Computed values

Rh$_2$YSi$_2$ (space group P4/nmm) / r²SCAN / calculated band gap: 0.00 eV
AgCu$_2$MgO$_{10}$Se$_2$ (space group P1) / r²SCAN / d$_{NN}$(Se–O): 1.61 Å / d$_{NN}$(Cu–O): 1.79 Å / d$_{NN}$(Mg–O): 1.93 Å / d$_{NN}$(Ag–O): 2.24 Å
Ga$_6$AuAc (space group P4/mmm) / r²SCAN / actinium 6d occupation number per atom: 2.2 / DOS-weighted average of E − E$_F$ over occupied Ac 6d states: -3.36 eV / actinium 5f occupation number per atom: 0.5 / DOS-weighted average of E − E$_F$ over occupied Ac 5f states: -3.12 eV / gold 5d occupation number per atom: 9.4 / DOS-weighted average of E − E$_F$ over occupied Au 5d states: -5.81 eV
AgRh$_2$Sr$_6$ (space group P-31m) / r²SCAN / reflectivity at 450 nm: 48 % / reflectivity at 550 nm: 51 % / reflectivity at 633 nm: 52 % / reflectivity at 650 nm: 52 %
BiSc$_6$As$_3$P$_2$ (space group C2/m) / HSE06 / calculated E$_g$ (with SOC): 0.00 eV
RuZr$_3$Sc$_3$Te$_2$ (space group P-62m) / r²SCAN / tellurium 5s occupation number per atom: 1.6 / DOS-weighted average of E − E$_F$ over occupied Te 5s states: -13.20 eV / tellurium 5p occupation number per atom: 4.3 / DOS-weighted average of E − E$_F$ over occupied Te 5p states: -5.13 eV
PtRhMn$_6$ (space group P4/mmm) / r²SCAN / absorption cross section per unit volume of a small sphere in water from 400 to 700 nm: 12 μm²/μm³ / absorption cross section per unit volume of a small sphere in water from 700 to 1350 nm: 2.9 μm²/μm³
BiSBr (space group Pnma) / r²SCAN+rVV10 / magnitude of the S quadrupole coupling constant: 6.46 MHz / max. NQR freq. (S): 3.29 MHz / V$_{zz}$ at the Br nucleus: 9.91 ×10²¹ V/m² / Br-site field-gradient asymmetry parameter: 0.99 / magnitude of the Br quadrupole coupling constant: 74.0 MHz / max. NQR freq. (Br): 42.6 MHz